DFT results

[r2SCAN] BaAg2SiS4 [I222]: average Ag vibrational frequency ω_av = 68 cm⁻¹, average Ba vibrational frequency ω_av = 80 cm⁻¹, average Si vibrational frequency ω_av = 387 cm⁻¹, average S vibrational frequency ω_av = 239 cm⁻¹
[r2SCAN] TlPrMo2O8 [P4/nnc]: average Tl vibrational frequency ω_av = 37 cm⁻¹, average Pr vibrational frequency ω_av = 137 cm⁻¹, average Mo vibrational frequency ω_av = 290 cm⁻¹, average O vibrational frequency ω_av = 423 cm⁻¹
[r2SCAN] Fe5Co3 [Im-3m, #229]: average Fe vibrational frequency ω_av = 239 cm⁻¹, average Co vibrational frequency ω_av = 232 cm⁻¹
[r2SCAN+rVV10] C3H5NS2 [P-1, #2]: average C vibrational frequency ω_av = 784 cm⁻¹, average H vibrational frequency ω_av = 1687 cm⁻¹, average N vibrational frequency ω_av = 728 cm⁻¹, average S vibrational frequency ω_av = 261 cm⁻¹
[r2SCAN+rVV10] NaSrAs [P-62m, #189]: average Na vibrational frequency ω_av = 177 cm⁻¹, average Sr vibrational frequency ω_av = 104 cm⁻¹, average As vibrational frequency ω_av = 122 cm⁻¹
[r2SCAN+U] Sr6MnIn(BO3)6 [P-1, #2]: average Sr vibrational frequency ω_av = 138 cm⁻¹, average Mn vibrational frequency ω_av = 287 cm⁻¹, average In vibrational frequency ω_av = 169 cm⁻¹, average B vibrational frequency ω_av = 895 cm⁻¹, average O vibrational frequency ω_av = 470 cm⁻¹
[r2SCAN] InAlF6 [R-3, #148]: average In vibrational frequency ω_av = 186 cm⁻¹, average Al vibrational frequency ω_av = 459 cm⁻¹, average F vibrational frequency ω_av = 328 cm⁻¹
[r2SCAN] InAlMoO6 [P42nm, #102]: average In vibrational frequency ω_av = 171 cm⁻¹, average Al vibrational frequency ω_av = 382 cm⁻¹, average Mo vibrational frequency ω_av = 271 cm⁻¹, average O vibrational frequency ω_av = 467 cm⁻¹